Computed values

Within DFT (r2SCAN), a Pb atom occupying a Mg lattice site (PbMg) in hexagonal Mg3Pt3Al2 [#193] (on 1 of 12 sublattice sites) is found to have a DOS within ~0.4 eV of E_F of 0.308 states/eV per atom.